Simulation summary

tetragonal Zn2CuGeSe4 [I-42m, #121] / r2SCAN meta-GGA / field gradient Vzz (Cu) 0.82 ×10²¹ V/m² / field gradient's asymmetry (Cu) 0.00 / quadrupole coupling size (Cu) 4.36 MHz / highest NQR line (Cu) 2.18 MHz / field gradient Vzz (Zn) 0.44 ×10²¹ V/m² / field gradient's asymmetry (Zn) 0.00